When TlBaPS₄ in P2₁/m is calculated with r2SCAN+rVV10, the zz component of the Tl electric-field-gradient tensor in its principal axis system is -4.11 ×10²¹ V/m², the quadrupole asymmetry parameter for thallium is 0.08, the zz component of the Ba electric-field-gradient tensor in its principal axis system is -6.17 ×10²¹ V/m², the quadrupole asymmetry parameter for barium is 0.02, the Ba NQCC (absolute value) is 35.2 MHz and the highest nuclear quadrupole resonance frequency of barium is 17.6 MHz.